formula	space group	theory	calculated band gap [eV]	experiment
orthorhombic Rb3CuSi4	Pmmn, No. 59	r2SCAN	1.21	-
Y5N6	I4/mmm	r2SCAN	0.00	-
tetragonal SrLaAlGeO6	P4/nmm, No. 129	HSE06	5.16	-
hexagonal Sc2Mg3Pb3	P6_3/mcm, No. 193	r2SCAN	0.00	-
rock-salt BaO	Fm-3m	DD-r²SCANH with spin-orbit coupling	4.29	band gap = 3.98 eV (NaCl structure, 2 K, direct, at X)
Ti9S10	P63/mmc	HSE06	0.00	-
cubic LuMn26Co27	Pm-3m, No. 221	r2SCAN	0.00	-
Heusler Ru2TaGa	Fm-3m, No. 225	r²SCAN+rVV10	0.00	-